Computed values

formula & symmetry & system & functional & remark & result \\
\hline
LiNbO3-type ZnSnO3 & R3c & Nb substituting for Sn, 25% Nb & r²SCAN+D3(BJ)-ATM & doubtful: the moment doesn't fit the electron count, so bands are partly filled on this k-mesh & net spin magnetic moment per cell 0.875 μB; largest local spin magnetic moment μ$_{spin}$ 0.449 μB \\
YSc$_{2}$AlO$_{6}$ & R3, No. 146 & neutral Cu$_\text{i}$, 40-atom supercell & MGGAC & - & net spin magnetic moment per cell 1 μB; largest local spin magnetic moment μ$_{spin}$ 0.342 μB \\
ThCoSb & F$\bar{4}$3m, No. 216 & neutral V$_\text{Th}$, 48-atom supercell & PBEsol+SOC & doubtful: the moment doesn't fit the electron count, so bands are partly filled on this k-mesh & net spin magnetic moment per cell 3.787 μB; largest local spin magnetic moment μ$_{spin}$ 0.939 μB; maximum absolute site-resolved orbital moment m$_{orb}$ 0.091 μB \\
LiOsCl6 & C2/m & neutral Li-on-Os antisite, 32-atom cell & DFT-LDA & - & net spin magnetic moment per cell 0.948 μB; largest local spin magnetic moment μ$_{spin}$ 1.447 μB \\
wurtzite MgTe & P63mc & Nb substituting for Mg, 1 in 24 & GGA-PBEsol & - & net spin magnetic moment per cell 3 μB; largest local spin magnetic moment μ$_{spin}$ 1.938 μB \\
V$_{4}$PdS$_{8}$ & I$\bar{4}$m2, No. 119 & neutral O$_\text{i}$, 26-atom supercell & HISS & - & net spin magnetic moment per cell 8.68 μB; largest local spin magnetic moment μ$_{spin}$ 1.663 μB \\
Fe3SnC & Pm-3m & In substituting for Sn, 1 in 8 & HSE & doubtful & net spin magnetic moment per cell 46.17 μB \\
KNaLaTaO$_{5}$ & P4/nmm, No. 129 & Mo$_\text{Ta}$, 1/4 substitution & rSCAN & - & net spin magnetic moment per cell 1 μB; largest local spin magnetic moment μ$_{spin}$ 0.802 μB \\
delafossite ScCuO$_{2}$ & R$\bar{3}$m, No. 166 & Nb$_\text{Sc}$, 1/7 substitution & r²SCAN & doubtful & net spin magnetic moment per cell 1.999 μB; largest local spin magnetic moment μ$_{spin}$ 1.316 μB \\
CrMnO$_{4}$ & Cmcm, No. 63 & Fe$_\text{Cr}$, 1/6 substitution & r²SCAN & not the ground state & net spin magnetic moment per cell 32 μB; largest local spin magnetic moment μ$_{spin}$ 3.702 μB \\
La$_{4}$Ti$_{3}$O$_{12}$ & R$\bar{3}$, No. 148 & Ag$_\text{Ti}$ (site 2 of 2), 1/6 substitution & r²SCAN+rVV10 & - & net spin magnetic moment per cell 1 μB; largest local spin magnetic moment μ$_{spin}$ 0.568 μB \\
Cd$_{2}$GeAs$_{4}$ & Pnma, No. 62 & Mo$_\text{Cd}$, 1/8 substitution & HSE & - & net spin magnetic moment per cell 2 μB; largest local spin magnetic moment μ$_{spin}$ 1.578 μB \\
silver aluminum oxide & P6$_{3}$/mmc, No. 194 & Nb$_\text{Ag}$, 1/8 substitution & DFT-LDA & doubtful & net spin magnetic moment per cell 0.428 μB; largest local spin magnetic moment μ$_{spin}$ 0.087 μB \\
Cd$_{5}$HgSe$_{6}$ & Cm, No. 8 & Cu$_\text{Cd}$ (site 4 of 5), 1/15 substitution & vdW-DF2 & doubtful & net spin magnetic moment per cell 0.236 μB; largest local spin magnetic moment μ$_{spin}$ 0.060 μB \\
baddeleyite titania & - & Na$_\text{Ti}$, 1/8 substitution & r²SCAN & - & net spin magnetic moment per cell 3 μB; largest local spin magnetic moment μ$_{spin}$ 0.683 μB \\
potassium ruthenium fluoride K2RuF6 & P-3m1 & neutral point defect V(F), 27-atom cell & HSE & - & net spin magnetic moment per cell 7 μB; largest local spin magnetic moment μ$_{spin}$ 1.958 μB \\